First-principles data

Compound & Space group & Method & Result \\
\hline
Ag$_{2}$PSe$_{5}$ & P1 & r2SCAN+rVV10 & mean Bader charge (Ag) 0.37 e; mean Bader charge (P) 0.35 e; mean Bader charge (Se) -0.22 e \\
La$_{6}$SnAs$_{2}$Te$_{3}$ & C2/m & r2SCAN+rVV10 & band centre from the Fermi level (filled shells, Te 5s) -11.89 eV; electrons per atom (filled shells, Te 5p) 4.4; band centre from the Fermi level (filled shells, Te 5p) -3.63 eV \\
LiV2O5 & Pnma & r2SCAN+U & bulk over shear modulus 2.06; longitudinal sound speed 6.00 km/s; transverse sound speed 3.26 km/s; mean sound speed 3.64 km/s; Debye temperature 479 K; minimum lattice thermal conductivity 1.4 W/(m K) \\
LiCo$_{5}$S$_{8}$ & F$\bar{4}$3m & DFT (r2SCAN) & shear modulus 40.2 GPa; Young's modulus 106 GPa; Poisson ratio 0.32; density 4.32 g/cm³; hydrostatic bulk modulus 97.9 GPa; universal anisotropy index 0.01 \\